C₂H₄ adsorbed on the Al-terminated θ-CuAl₂(001) surface by rev-vdW-DF2 -> shortest C-Al distance (adsorbate C, surface Al) 2.01 Å, longest intra-adsorbate C-H bond length 1.11 Å, carbon–carbon bond length in the adsorbate 1.54 Å